DFT results

With transition-state theory on HSE06-D3(BJ)//r²SCAN+rVV10, we obtain for the reaction O-Hf(C5H5)(NMe2)2* + H2S → O-Hf(C5H5)(NMe2)(SH)* + HNMe2 (co-reactant's ligand exchange; following O-H* + HfCp(NMe2)3 → O-Hf(C5H5)(NMe2)2* + HNMe2; the grafted Hf is bonded to one O of the surface) on α-cristobalite SiO2(101) surface with a single-silanol density of 4.9 nm⁻² (1.63 nm² cell) (remark: r2SCAN+rVV10 missed its lab check on barriers; a lower path may exist) a common logarithm of the barrier-crossing frequency per free site, in s⁻¹, from the gas at 1 Torr and 100 °C of -0.3, a common logarithm of the barrier-crossing frequency per free site, in s⁻¹, from the gas at 1 Torr and 200 °C of 0.4, a common logarithm of the barrier-crossing frequency per free site, in s⁻¹, from the gas at 1 Torr and 300 °C of 0.8, a common logarithm of the barrier-crossing frequency per free site, in s⁻¹, from the gas at 1 Torr and 400 °C of 1.2, a log10 of the surface reaction rate constant in s⁻¹, starting from the adsorbed state, at 100 °C of 4.1 and a log10 of the surface reaction rate constant in s⁻¹, starting from the adsorbed state, at 200 °C of 5.9.